DFT results

Within PBEsol+DMFT, Co2Pt2Ni3 [Cmmm] is found to have a largest lasting moment of a d shell in the paramagnet of 1.205 μB, a largest instantaneous moment of a d shell of 1.759 μB and a mass enhancement of the quasiparticles of 2.581.
V3Mn2ReCo3Pt3 [P-1] was studied in PBEsol+DMFT, where its largest lasting moment of a d shell in the paramagnet equals 1.834 μB, its largest instantaneous moment of a d shell equals 2.626 μB and its mass enhancement of the quasiparticles equals 2.799.
Fe2BC [P-6m2] was studied in PBEsol+DMFT, where its largest lasting moment of a d shell in the paramagnet equals 0.275 μB, its largest instantaneous moment of a d shell equals 1.726 μB and its mass enhancement of the quasiparticles equals 1.401.
KFeO3 [Pm-3m] was studied in PBEsol+DMFT, where its largest lasting moment of a d shell in the paramagnet equals 2.941 μB and its largest instantaneous moment of a d shell equals 3.213 μB.